Crystal; Symmetry; Functional; Mean bond length between the Tl site and its 6 nearest neighbours [Å]
AuTlCl4; C2/m; PBE+D3(BJ); 2.647